DFT results

Q: What does DFT-r2SCAN give for rhombohedral PbCd(BO3)2 in #148?
A: The shortest B–O bond length is 1.38 Å, the shortest Pb–O bond length is 2.18 Å and the shortest Cd–O bond length is 2.30 Å.